| Compound | Symmetry | Case | Theory | Remark | Result |
|---|---|---|---|---|---|
| Ti2VO6 | C222, #21 | substitutional In on the vanadium site (In_V), substituted fraction x = 1/4 | HISS | - | cell spin magnetic moment 2 μB; largest local spin magnetic moment μ_spin 1.564 μB |
| BaMgPt2In | I-4m2, #119 | substitutional Ge on the In site (Ge_In), substituted fraction x = 1/5 | SevenNet-0 (machine-learned potential) | - | substitutional energy -0.26 eV |
| Co5Ni2 | C2/m, #12 | - | PET-OMat-S (machine-learned potential) | without LO-TO splitting | highest-frequency Γ mode without LO–TO splitting 254 cm^-1 |
| Cd3Hg2Se5 | R3m | (11-20) surface, 6.5 Å film | PBEsol | - | surface energy per unit area 0.31 J/m2 |
| ordered AgCl0.5Br0.5 | Fmm2, #42 | (100) face, d_slab = 16.8 Å | r2SCAN | - | electron affinity χ 4.55 eV |
| Cu3SbTe3Se | Cm | - | PET-OMAD-S (machine-learned potential) | - | E_form -0.04 eV atom⁻¹ |
| CoAl2 | P4/mmm, #123 | neutral missing Al atom (v_Al), 24-atom supercell | LDA | - | density of states within about 0.4 eV of the Fermi energy 0.436 states/eV per atom |
| ordered In0.4Ga0.6As0.6Sb0.4 | Cm, #8 | (010) face, d_slab = 8.5 Å | r2SCAN | - | VBM depth below vacuum 4.96 eV |
| Cs2ZnSnTe4 | I-42m, #121 | (100) face, d_slab = 4.5 Å | HSE06 | - | calculated band gap 2.30 eV |
| MoCoGa | I4mm, #107 | (110) face, d_slab = 13.7 Å | r²SCAN+rVV10 | - | work function φ 4.58 eV |
| SrCaInN | Cmcm, #63 | substitutional Mg on the Ca site (Mg_Ca), substituted fraction x = 1/8 | r2SCAN | - | substitutional energy 0.45 eV |
| Mg3RhPt2In3 | P-62m, #189 | (10-10) face, d_slab = 6.7 Å | PBEsol+DMFT | - | largest lasting magnetic moment of any d shell in the paramagnetic regime 0.065 μB; largest instantaneous d-shell moment m_inst 1.091 μB; quasiparticle mass enhancement 1.021 |
| MoPt6Pd | P4/mmm | Au substituting for Pt (next to 4 Pd and 8 Pt), 1 in 24 | r2SCAN | - | density of states within about 0.4 eV of the Fermi energy 0.928 states/eV per atom |
| Hf10Ge7 | P-31m, #162 | neutral missing Hf atom (v_Hf) (site 3 of 3), supercell size: 34 atoms, chemical potential limit: Ge-rich | HSE06 | doubtful: it includes the strain energy of another functional's geometry | E_f 1.91 eV |
| Hf6In2N | P-3m1 | (10-10) surface, 10.8 Å film | HSE06 | - | calculated band gap 0.00 eV |
| RuSn4 | Ccce, #68 | - | HSE06 | doubtful | density of states within about 0.2 eV of the Fermi energy 0.347 states/eV per atom |